Computed values

| Crystal | Symmetry | Case | Theory | Remark | Formation energy E_f [eV] |
|---|---|---|---|---|---|
| Sr2Ag2PBi | P3m1 | neutral Sr vacancy (site 2 of 2), 24-atom cell, from the pure elements | SevenNet-l3i5 (machine-learned potential) | - | 2.0 |
| GaAl₅As₄Sb₂ | P3m1 | neutral As vacancy (VAs) (site 3 of 4), 48-atom supercell, elemental reference states | PBEsol | - | 3.7 |
| BaAgF5 | P-1 | neutral F vacancy (site 2 of 5), 28-atom cell, from the pure elements | PBEsol | - | 2.1 |
| Sr₂IrCoSi₂ | P-4m2 | neutral Si vacancy (VSi), 24-atom supercell, elemental reference states | r²SCAN+rVV10 | - | 3.5 |
| In2Al5As4Sb3 | Cm | neutral As vacancy (site 4 of 4), 42-atom cell, from the pure elements | rMS-RPBEl | doubtful: it includes the strain energy of another functional's geometry | 3.7 |
| Rh₇Ga | Fm-3m | neutral B at an interstitial site (Bᵢ), supercell size: 32 atoms, chemical potential limit: Ga-rich | r²SCAN+SOC | doubtful | 0.3 |
| Y₂ScInN₄ | Pmm2 | neutral interstitial In (Inᵢ), 32-atom supercell, elemental reference states | MACE-MPA-0+D3(BJ) (machine-learned potential) | - | 7.7 |
| WPd₁₂ | Im-3 | neutral C at an interstitial site (Cᵢ), supercell size: 26 atoms, chemical potential limit: W-rich | HSE06 | doubtful: it includes the strain energy of another functional's geometry | 0.8 |
| Sc₆PtBi₂ | P31m | neutral interstitial Sc (Scᵢ), 27-atom supercell, elemental reference states | r²SCAN+SOC | doubtful: it includes the strain energy of another functional's geometry | 2.5 |
| K₂PdS₂ | Cmc2₁ | neutral S vacancy (VS) (site 1 of 2), 30-atom supercell, elemental reference states | PET-MAD-S 1.6 (machine-learned potential) | - | 2.9 |
| Sc₃NiGa₃Si₂ | P31m | neutral Ga antisite on the Si site (GaSi), 27-atom supercell, elemental reference states | HSE06 | doubtful: it includes the strain energy of another functional's geometry | 0.0 |
| ScCrS₃ | R-3 | neutral Sc antisite on the Cr site (ScCr), 30-atom supercell, elemental reference states | r2SCAN | - | -2.8 |
| In₈P₃As₅ | R3m | neutral P antisite on the In site (PIn) (site 2 of 8), 48-atom supercell, elemental reference states | PBEsol | - | 2.0 |
| In₆Ga₂N₅As₃ | P3m1 | neutral O at an interstitial site (Oᵢ), 48-atom supercell, elemental reference states | HSE06 | doubtful: it includes the strain energy of another functional's geometry | -2.1 |
| NiAl4 | I4/mmm | neutral Ni-on-Al antisite (13-fold site), 45-atom cell, Al-rich | r2SCAN | doubtful | 1.0 |
| CaPtGa | P-6m2 | neutral B at an interstitial site (Bᵢ), 36-atom supercell, elemental reference states | optPBE-vdW | doubtful: it includes the strain energy of another functional's geometry | 1.0 |
| SrInP | P3m1 | neutral P vacancy (VP), 27-atom supercell, elemental reference states | r²SCAN+rVV10 | doubtful | 2.8 |
| RaGa₂SiSe₆ | P1 | neutral Se vacancy (VSe) (site 3 of 6), 30-atom supercell, elemental reference states | PBEsol | - | 1.8 |
| La₂Ir₃NiP₄ | P-4m2 | neutral P vacancy (VP) (site 1 of 3), 40-atom supercell, elemental reference states | r²SCAN+SOC | - | 2.2 |
| SrMg6Au4 | P-6m2 | neutral Mg-on-Au antisite (9-fold site), 33-atom cell, from the pure elements | HSE06 | doubtful: it includes the strain energy of another functional's geometry | 2.5 |
| BaSr₂Ag₆ | P6/mmm | neutral Sr vacancy (VSr), 27-atom supercell, elemental reference states | HSE06 | doubtful: it includes the strain energy of another functional's geometry | 2.5 |
| Hf₃Zr₅N₈ | P-1 | neutral Zr vacancy (VZr) (site 2 of 3), 32-atom supercell, elemental reference states | vdW-DF2 | doubtful: it includes the strain energy of another functional's geometry | 1.1 |
| Pb₇Se₆Te | P-1 | neutral Se vacancy (VSe) (site 2 of 3), 28-atom supercell, elemental reference states | rMS-RPBEl | doubtful: it includes the strain energy of another functional's geometry | 2.0 |
| La₂Pt₃Zn₄In | P-4m2 | neutral Pt antisite on the Zn site (PtZn) (site 2 of 3), 30-atom supercell, elemental reference states | PBEsol | - | -0.1 |